Relaxed structures from a DFT study of these cases:
- Mo(CO)6 adsorbed on a full inhibitor layer of acetic acid (bound by AcOH → C2H3O2* + ½ H2; 5.6 per nm²) on bare TiN(100)
- the reaction Mo(CO)6 → Mo(CO)5* + CO* at a full inhibitor layer of acetic acid (bound by AcOH → C2H3O2* + ½ H2; 5.6 per nm²) on bare TiN(100)
- the reaction [C2H3O2]* + Mo(CO)6 → [C2H3O2]Mo(CO)5* + CO at a full inhibitor layer of acetic acid (bound by AcOH → C2H3O2* + ½ H2; 5.6 per nm²) on bare TiN(100)
- Mo(CO)6 adsorbed on a full inhibitor layer of acetic acid (bound by AcOH → C2H3O2* + ½ H2; 5.6 per nm²), less one molecule per cell, on bare TiN(100)
- the reaction [C2H3O2]* + Mo(CO)6 → [C2H3O2]Mo(CO)5* + CO at a full inhibitor layer of acetic acid (bound by AcOH → C2H3O2* + ½ H2; 5.6 per nm²), less one molecule per cell, on bare TiN(100)
- the reaction Mo(CO)6 → Mo(CO)5* + CO* at a full inhibitor layer of acetic acid (bound by AcOH → C2H3O2* + ½ H2; 5.6 per nm²), less one molecule per cell, on bare TiN(100)

They can include metastable forms and reference structures, such as a clean host or a free molecule. Learned potentials proposed many of the starting structures, and made any amorphous part.

A slab (C24H27MoN80O24Ti80), relaxed in r2SCAN+rVV10 with the first 80 atoms held:
236
Lattice="13.3585 0 0 0 13.3585 0 0 0 30" pbc="T T F"
N 0 0 6
N 6.679 0 6
Ti 4.676 0.668 6
Ti 11.355 0.668 6
N 2.672 1.336 6
N 9.351 1.336 6
Ti 0.668 2.004 6
Ti 7.347 2.004 6
N 5.343 2.672 6
N 12.023 2.672 6
Ti 3.34 3.34 6
Ti 10.019 3.34 6
N 1.336 4.008 6
N 8.015 4.008 6
Ti 6.011 4.676 6
Ti 12.691 4.676 6
N 4.008 5.343 6
N 10.687 5.343 6
Ti 2.004 6.011 6
Ti 8.683 6.011 6
N 0 6.679 6
N 6.679 6.679 6
Ti 4.676 7.347 6
Ti 11.355 7.347 6
N 2.672 8.015 6
N 9.351 8.015 6
Ti 0.668 8.683 6
Ti 7.347 8.683 6
N 5.343 9.351 6
N 12.023 9.351 6
Ti 3.34 10.019 6
Ti 10.019 10.019 6
N 1.336 10.687 6
N 8.015 10.687 6
Ti 6.011 11.355 6
Ti 12.691 11.355 6
N 4.008 12.023 6
N 10.687 12.023 6
Ti 2.004 12.691 6
Ti 8.683 12.691 6
Ti 0 0 8.112
Ti 6.679 0 8.112
N 4.676 0.668 8.112
N 11.355 0.668 8.112
Ti 2.672 1.336 8.112
Ti 9.351 1.336 8.112
N 0.668 2.004 8.112
N 7.347 2.004 8.112
Ti 5.343 2.672 8.112
Ti 12.023 2.672 8.112
N 3.34 3.34 8.112
N 10.019 3.34 8.112
Ti 1.336 4.008 8.112
Ti 8.015 4.008 8.112
N 6.011 4.676 8.112
N 12.691 4.676 8.112
Ti 4.008 5.343 8.112
Ti 10.687 5.343 8.112
N 2.004 6.011 8.112
N 8.683 6.011 8.112
Ti 0 6.679 8.112
Ti 6.679 6.679 8.112
N 4.676 7.347 8.112
N 11.355 7.347 8.112
Ti 2.672 8.015 8.112
Ti 9.351 8.015 8.112
N 0.668 8.683 8.112
N 7.347 8.683 8.112
Ti 5.343 9.351 8.112
Ti 12.023 9.351 8.112
N 3.34 10.019 8.112
N 10.019 10.019 8.112
Ti 1.336 10.687 8.112
Ti 8.015 10.687 8.112
N 6.011 11.355 8.112
N 12.691 11.355 8.112
Ti 4.008 12.023 8.112
Ti 10.687 12.023 8.112
N 2.004 12.691 8.112
N 8.683 12.691 8.112
Ti 4.677 0.667 10.212
N 2.671 1.343 10.248
Ti 0.651 2.011 10.245
Ti 7.353 2 10.22
N 5.344 2.671 10.234
N 12.019 2.672 10.211
Ti 3.338 3.347 10.211
Ti 6.013 4.678 10.209
Ti 1.998 6.015 10.226
Ti 8.682 5.997 10.23
Ti 11.361 7.34 10.231
Ti 4.667 7.358 10.223
Ti 0.668 8.697 10.228
Ti 7.35 8.673 10.227
Ti 3.341 10.023 10.234
Ti 10.015 10.007 10.221
Ti 6.011 11.35 10.215
Ti 12.688 11.36 10.217
Ti 2.007 12.699 10.22
Ti 8.682 12.679 10.231
N 6.681 13.355 10.249
N 0 0.004 10.262
Ti 11.363 0.678 10.262
N 9.356 1.333 10.25
Ti 10.034 3.339 10.276
N 1.333 4.01 10.266
N 8.018 4 10.265
Ti 12.686 4.663 10.271
N 10.688 5.339 10.272
N 4.007 5.35 10.251
N 0.002 6.682 10.262
N 6.677 6.678 10.253
N 2.667 8.021 10.26
N 9.352 8.003 10.264
N 5.344 9.351 10.258
N 12.021 9.352 10.26
N 1.339 10.695 10.258
N 8.014 10.679 10.253
N 4.007 12.024 10.255
N 10.685 12.022 10.253
N 6.006 4.673 12.237
N 6.012 11.354 12.245
N 12.69 11.362 12.248
N 4.67 0.697 12.272
Ti 9.34 1.307 12.296
N 0.683 1.986 12.289
N 7.348 1.97 12.28
Ti 5.342 2.669 12.326
Ti 12.03 2.68 12.343
N 3.367 3.359 12.276
N 2.02 5.994 12.294
N 8.652 5.986 12.313
N 4.659 7.378 12.287
N 11.381 7.364 12.291
N 7.359 8.642 12.29
N 0.657 8.727 12.296
N 9.991 9.994 12.281
N 2.036 12.716 12.284
N 8.673 12.672 12.346
N 11.351 0.637 12.364
Ti 2.669 1.356 12.36
N 9.982 3.345 12.376
Ti 1.363 4.008 12.386
Ti 8.003 3.981 12.394
N 12.708 4.712 12.356
Ti 10.667 5.339 12.396
Ti 4.016 5.351 12.357
Ti 0.006 6.677 12.381
Ti 6.673 6.664 12.362
Ti 2.664 8.034 12.375
Ti 9.344 7.989 12.382
Ti 5.343 9.358 12.371
Ti 12.02 9.372 12.372
N 3.344 10.031 12.363
Ti 1.344 10.706 12.373
Ti 8.018 10.675 12.363
Ti 4.016 12.043 12.366
Ti 10.687 12.027 12.364
Ti 6.674 13.348 12.354
Ti 13.355 13.351 12.381
O 5.568 2.787 14.325
O 2.596 1.684 14.396
C 12.129 2.827 14.411
O 1.595 3.697 14.396
O 7.595 3.748 14.436
O 4.318 5.548 14.374
O 10.608 5.699 14.402
O 6.324 6.558 14.378
O 0.321 6.887 14.393
O 9.589 7.7 14.413
O 2.338 7.879 14.39
O 5.709 9.482 14.392
O 11.808 9.703 14.398
O 7.737 10.45 14.375
O 1.24 11.058 14.379
O 10.776 11.696 14.368
O 4.329 12.258 14.385
O 0.247 13.071 14.4
O 6.353 13.232 14.373
O 9.281 1.232 14.576
C 5.268 6.158 14.947
C 2.143 2.712 14.974
C 6.561 3.242 14.963
C 10.292 6.794 14.955
C 1.314 7.417 14.972
C 6.769 9.877 14.957
C 11.164 10.645 14.952
C 0.895 12.133 14.952
C 5.324 12.789 14.958
C 9.669 1.563 15.611
O 12.167 2.952 15.564
H 11.635 7.825 16.158
C 10.863 7.068 16.311
C 5.107 6.47 16.405
C 6.92 9.622 16.427
H 9.99 9.745 16.425
C 10.786 10.491 16.393
C 1.328 12.304 16.375
H 2.419 12.289 16.375
C 2.232 2.786 16.471
C 6.473 3.148 16.458
C 1.248 7.545 16.465
H 4.643 7.459 16.455
H 7.465 8.678 16.529
C 5.269 12.913 16.454
H 4.597 0.382 16.693
H 11.318 6.175 16.73
H 0.715 8.474 16.689
H 7.212 2.427 16.814
H 5.48 2.82 16.753
H 2.651 3.751 16.757
H 10.414 11.428 16.793
H 0.964 13.238 16.791
H 2.828 1.971 16.873
H 1.221 2.737 16.884
H 6.712 4.104 16.917
H 4.446 5.752 16.887
H 6.073 6.518 16.903
H 0.689 6.717 16.896
H 2.245 7.613 16.893
H 5.952 9.517 16.911
H 7.51 10.409 16.894
H 4.85 12.008 16.892
H 6.253 13.126 16.867
H 10.11 7.473 16.985
H 11.621 10.121 16.987
H 0.985 11.462 16.979
C 9.54 4.082 17.081
O 8.895 5.025 17.15
Mo 10.605 2.341 17.233
C 11.558 0.596 17.695
O 12.028 12.986 18.089
C 9.26 1.785 18.527
C 11.77 3.276 18.638
O 8.448 1.446 19.274
O 12.433 3.808 19.404

A slab (C24H27MoN80O24Ti80), relaxed in r2SCAN+rVV10 with the first 80 atoms held:
236
Lattice="13.3585 0 0 0 13.3585 0 0 0 30" pbc="T T F"
N 0 0 6
N 6.679 0 6
Ti 4.676 0.668 6
Ti 11.355 0.668 6
N 2.672 1.336 6
N 9.351 1.336 6
Ti 0.668 2.004 6
Ti 7.347 2.004 6
N 5.343 2.672 6
N 12.023 2.672 6
Ti 3.34 3.34 6
Ti 10.019 3.34 6
N 1.336 4.008 6
N 8.015 4.008 6
Ti 6.011 4.676 6
Ti 12.691 4.676 6
N 4.008 5.343 6
N 10.687 5.343 6
Ti 2.004 6.011 6
Ti 8.683 6.011 6
N 0 6.679 6
N 6.679 6.679 6
Ti 4.676 7.347 6
Ti 11.355 7.347 6
N 2.672 8.015 6
N 9.351 8.015 6
Ti 0.668 8.683 6
Ti 7.347 8.683 6
N 5.343 9.351 6
N 12.023 9.351 6
Ti 3.34 10.019 6
Ti 10.019 10.019 6
N 1.336 10.687 6
N 8.015 10.687 6
Ti 6.011 11.355 6
Ti 12.691 11.355 6
N 4.008 12.023 6
N 10.687 12.023 6
Ti 2.004 12.691 6
Ti 8.683 12.691 6
Ti 0 0 8.112
Ti 6.679 0 8.112
N 4.676 0.668 8.112
N 11.355 0.668 8.112
Ti 2.672 1.336 8.112
Ti 9.351 1.336 8.112
N 0.668 2.004 8.112
N 7.347 2.004 8.112
Ti 5.343 2.672 8.112
Ti 12.023 2.672 8.112
N 3.34 3.34 8.112
N 10.019 3.34 8.112
Ti 1.336 4.008 8.112
Ti 8.015 4.008 8.112
N 6.011 4.676 8.112
N 12.691 4.676 8.112
Ti 4.008 5.343 8.112
Ti 10.687 5.343 8.112
N 2.004 6.011 8.112
N 8.683 6.011 8.112
Ti 0 6.679 8.112
Ti 6.679 6.679 8.112
N 4.676 7.347 8.112
N 11.355 7.347 8.112
Ti 2.672 8.015 8.112
Ti 9.351 8.015 8.112
N 0.668 8.683 8.112
N 7.347 8.683 8.112
Ti 5.343 9.351 8.112
Ti 12.023 9.351 8.112
N 3.34 10.019 8.112
N 10.019 10.019 8.112
Ti 1.336 10.687 8.112
Ti 8.015 10.687 8.112
N 6.011 11.355 8.112
N 12.691 11.355 8.112
Ti 4.008 12.023 8.112
Ti 10.687 12.023 8.112
N 2.004 12.691 8.112
N 8.683 12.691 8.112
Ti 4.672 0.671 10.222
N 9.351 1.33 10.243
Ti 0.663 2.027 10.237
Ti 7.34 1.999 10.212
N 5.344 2.672 10.25
N 12.023 2.67 10.219
Ti 3.344 3.342 10.224
Ti 10.04 3.35 10.248
N 8.017 4.001 10.247
Ti 6.011 4.677 10.209
Ti 1.999 6.008 10.227
Ti 8.681 6.001 10.218
N 6.676 6.679 10.25
Ti 11.363 7.343 10.225
Ti 4.666 7.358 10.222
Ti 0.673 8.698 10.226
Ti 7.349 8.68 10.223
Ti 3.339 10.025 10.231
Ti 10.016 10.013 10.224
Ti 12.685 11.345 10.217
Ti 6.004 11.355 10.219
Ti 2.016 12.693 10.23
Ti 8.68 12.664 10.228
N 0.004 0.004 10.253
Ti 11.358 0.67 10.255
N 2.669 1.341 10.26
N 1.337 4.011 10.266
Ti 12.688 4.664 10.26
N 4.007 5.349 10.253
N 10.69 5.346 10.26
N 0.003 6.681 10.261
N 2.668 8.019 10.261
N 9.352 8.007 10.257
N 12.021 9.348 10.255
N 5.342 9.352 10.257
N 1.339 10.696 10.263
N 8.011 10.678 10.256
N 4.008 12.026 10.259
N 10.686 12.019 10.262
N 6.68 13.354 10.254
Ti 9.347 1.307 12.232
N 6.013 4.673 12.238
N 6.011 11.354 12.248
Ti 13.356 0.002 12.255
N 4.67 0.701 12.281
N 0.66 1.992 12.313
N 7.363 1.967 12.279
Ti 12.007 2.675 12.326
N 9.991 3.335 12.343
N 3.375 3.359 12.285
N 2.021 5.993 12.287
N 8.653 5.989 12.289
N 4.66 7.376 12.286
N 11.379 7.36 12.289
N 7.354 8.645 12.285
N 0.658 8.715 12.286
N 3.349 10.026 12.343
N 9.99 9.992 12.281
N 12.698 11.373 12.267
N 2.008 12.719 12.339
N 11.347 0.641 12.382
Ti 2.664 1.355 12.387
Ti 5.364 2.676 12.356
Ti 1.343 4 12.39
Ti 8.023 3.993 12.356
N 12.703 4.694 12.367
Ti 4.016 5.352 12.357
Ti 10.683 5.356 12.378
Ti 0.004 6.673 12.384
Ti 6.674 6.665 12.355
Ti 2.658 8.032 12.379
Ti 9.344 7.995 12.368
Ti 5.342 9.353 12.367
Ti 12.033 9.358 12.366
Ti 1.337 10.715 12.413
Ti 8.011 10.673 12.369
Ti 4.009 12.043 12.372
Ti 10.69 12.019 12.393
N 8.679 12.681 12.364
Ti 6.678 13.347 12.367
O 2.639 1.731 14.399
O 5.718 2.809 14.391
O 1.641 3.742 14.4
O 7.749 3.766 14.369
O 4.331 5.541 14.373
O 10.504 5.685 14.37
O 6.344 6.537 14.373
O 0.321 6.851 14.374
O 9.46 7.67 14.396
O 2.34 7.835 14.398
O 5.675 9.486 14.384
O 11.82 9.618 14.367
O 7.704 10.451 14.381
O 1.309 10.804 14.356
O 10.784 11.607 14.391
O 4.314 12.259 14.387
O 6.334 13.238 14.377
C 11.598 2.861 14.461
C 2.344 2.84 14.943
C 5.297 6.121 14.949
C 11.132 10.519 14.936
C 6.776 3.209 14.958
C 9.972 6.662 14.969
C 1.335 7.322 14.97
C 6.716 9.916 14.962
C 5.29 12.825 14.962
C 1.284 11.47 15.439
O 11.149 3.042 15.485
O 0.585 12.5 15.582
H 3.999 3.327 16.087
H 2.938 10.314 16.097
H 9.724 9.628 16.157
C 2.945 3.121 16.283
C 10.632 10.218 16.311
C 6.929 2.991 16.435
C 5.176 6.373 16.422
C 5.188 13.035 16.442
O 10.172 0.405 16.466
C 9.982 6.61 16.466
C 1.31 7.254 16.467
H 4.725 7.364 16.531
C 6.798 9.758 16.451
C 2.128 10.89 16.541
H 4.457 0.471 16.611
H 7.658 2.188 16.576
H 7.308 8.81 16.648
C 11.267 0.216 16.746
H 2.481 3.983 16.752
H 9.782 5.592 16.798
H 1.105 6.225 16.77
H 10.989 6.871 16.805
H 0.48 7.866 16.829
H 2.883 2.247 16.93
H 5.992 2.704 16.903
H 7.343 3.884 16.903
H 4.521 5.645 16.895
H 6.156 6.392 16.896
H 9.272 7.312 16.896
H 2.242 7.606 16.899
H 11.343 9.608 16.863
H 5.805 9.708 16.893
H 7.386 10.56 16.893
H 10.372 11.119 16.858
H 4.807 12.138 16.927
H 6.146 13.326 16.864
H 1.511 10.22 17.144
C 0.028 2.081 17.158
O 0.077 3.228 17.211
H 2.509 11.668 17.196
Mo 13.174 0.086 17.521
C 1.622 0.212 18.438
C 12.868 11.613 18.365
O 2.6 0.368 19.022
O 12.68 10.666 18.987
C 12.388 0.754 19.181
O 11.919 1.138 20.163
